Simulation summary

According to PBEsol, the (110) surface of TaCo2Ga [Fm-3m] (6.2 Å film) has a magnetic moment of 0.00 μB per atom. At the LDA level, MnCoPt2Ni2 [P2/m, monoclinic] shows a magnetic moment of 1.07 μB per atom. At the PBEsol level, the RhPd3 (100) surface [I4/mmm, tetragonal] (film 3.9 angstroms in thickness) shows a magnetic moment of 0.00 μB per atom. According to r2SCAN, the Ru3Co2Ni (11-20) surface [P3m1, trigonal] (film 6.6 angstroms in thickness) has a magnetic moment of 1.02 μB per atom. According to r2SCAN, the PtNi2Cu3 (010) surface [Cm, monoclinic] (film 5.2 angstroms in thickness) has a magnetic moment of 0.27 μB per atom. According to LDA, NpRh2Ge2 [I4/mmm, tetragonal] has a magnetic moment of 0.82 μB per atom. At the r2SCAN level, IrNi5CuAu [Immm, orthorhombic] (remark: doubtful) shows a magnetic moment of 0.50 μB per atom. At the PBEsol level, the NiTeO4 (110) surface [Imma, orthorhombic] (film 6.4 angstroms in thickness) (remark: not the ground state) shows a magnetic moment of 0.11 μB per atom.